Computed values

r2SCAN+rVV10 predicts that the etch step (*Ge)3GeBr + HF(g) → (*Ge)3GeF + HBr(g) (HF replacing Br) on mono-Br-terminated Ge(111), one Br per top-layer Ge (periodic surface cell, 1.25 nm² in area) has a germanium-fluorine distance in the transition-state geometry, for the bond that forms of 1.98 Å, a bromine-hydrogen distance in the transition-state geometry, for the bond that forms of 1.58 Å, a r(F-H) at the TS, bond broken of 1.26 Å, a r(Ge-Br) at the TS, bond broken of 2.91 Å and a lower bound on ν‡, the imaginary frequency at the saddle point of 394 cm⁻¹.